First-principles data

[vdW-DF-cx] W2C in P4/nmm: computed band gap = 0.00 eV; vs observed: W2C (orthorhombic, Pbcn): band gap = 0 eV (metallic, no gap)
[DFT-HSE06] Cs3KAu2Br2 in P4/mmm: computed band gap = 1.07 eV
[DD-RSH-CAM with spin-orbit coupling] Cs3Bi7O9Te3 in P-3: computed band gap = 2.26 eV
[DFT-HSE06] GdIn11Ge6Te35Se in P1: computed band gap = 0.97 eV
[DFT-HSE06] CsAc2CuTeSe3 in Cmcm: computed band gap = 2.14 eV
[DFT-HSE06] TlVSiO5 in P3_121: computed band gap = 3.88 eV
[r2SCAN+rVV10] Ag2TeCl6 in R-3: computed band gap = 2.71 eV
[DFT-HSE06] MgIn10Se10S6 in Pnnm: computed band gap = 0.89 eV
[DFT-HSE06] Rb2ZnZrSeS3 in Cm: computed band gap = 1.88 eV
[G0W0 with spin-orbit coupling] Sr10Sb2Te7 in R-3m: computed band gap = 1.98 eV
[DFT-HSE06] Ba4Ca8H21F3 in P-62m: computed band gap = 3.90 eV
[DFT-r2SCAN] Gd5Ru2O12 in C2/m: computed band gap = 1.20 eV
[r2SCAN+U] Mg4V2O9 in Ibam: computed band gap = 3.46 eV
[DD-r2SCANH with spin-orbit coupling] KAcTe2 in R-3m: computed band gap = 2.81 eV
[DFT-HSE06] LaAlN2 in I-42d: computed band gap = 3.25 eV
[DFT-r2SCAN] NaScSnO4 in Pmc21: computed band gap = 2.63 eV
[DFT-HSE06] BiO(AsO4) in C2/c: computed band gap = 2.42 eV
[r2SCAN+rVV10] MgAl2Te4 in I-4: computed band gap = 2.56 eV
[DFT-HSE06] B4As3P in Pmn2_1: computed band gap = 1.68 eV
[DFT-r2SCAN] L12 Fe3Al in Pm-3m: computed band gap = 0.00 eV; vs observed: Fe3Al (Fm-3m): band gap = 0 eV (metallic, no gap)
[DFT-r2SCAN] CaGd3Y4N8 in I4/mmm: computed band gap = 0.00 eV
[DFT-HSE06] Bi4Nb10TcTeO36 in P1: computed band gap = 2.75 eV
[DFT-HSE06] Pb3Mg2Nb4O18 in P2_1: computed band gap = 1.01 eV
[DFT-HSE06] Zn6Ga10Ge9N26 in P3: computed band gap = 3.14 eV
[DFT-HSE06] SnP4O11 in C2/m: computed band gap = 5.60 eV
[DFT-r2SCAN] ScGaGe2 in Cmcm: computed band gap = 0.00 eV
[DFT-HSE06] MgHfSe3 in R-3: computed band gap = 2.04 eV
[DFT-HSE06] W4As3S8 in P-3: computed band gap = 1.26 eV
[DFT-HSE06] sodalite-type zinc(II) oxide: computed band gap = 2.70 eV; vs observed: ZnO (P63mc): band gap = 3.35 eV (300 K)
[r2SCAN+rVV10] CaNiBN in P4/nmm: computed band gap = 0.00 eV
[DD-r2SCANH with spin-orbit coupling] MgSn(BO3)2 in R-3: computed band gap = 7.70 eV
[DFT-HSE06] PbHf4Zr3O16 in P1: computed band gap = 3.84 eV